hybrid DFT (HSE06) gives W replacing Si near the interface of Si4O5N2 on Si(001) (a-Si4O5N2 side, 1.4 Å from interface 2, local coordination 1 N + 3 O) (remark: one site in one model; this method missed its lab check) an ε_vert(+1→0) − EV(Si) of 1.23 eV, a relaxation energy after the vertical transition from charge +1 to 0 of 0.58 eV, an ε_vert(0→+1) − EV(Si) of -0.11 eV, a relaxation energy after the vertical transition from charge 0 to +1 of 0.76 eV and an offset ΔQ of the potential energy minima in the configuration coordinate diagram, +1/0 of 3.7 amu^½ Å.
hybrid DFT (HSE06) gives a silicon monovacancy near the interface of SiO2 with the (111) face of silicon (8.0 Å into Si from interface 1, 4-fold Si-coordinated site) (remark: one site in one model; a metastable level; a nearby site is lower; a lower state of another sort isn't counted; this method missed its lab check) an ε_vert(0→-1) − EV(Si) of 1.01 eV, a relaxation energy after the vertical transition from charge 0 to -1 of 0.14 eV, an ε_vert(-1→0) − EV(Si) of 0.60 eV, a relaxation energy after the vertical transition from charge -1 to 0 of 0.27 eV and an offset ΔQ of the potential energy minima in the configuration coordinate diagram, 0/-1 of 4.1 amu^½ Å.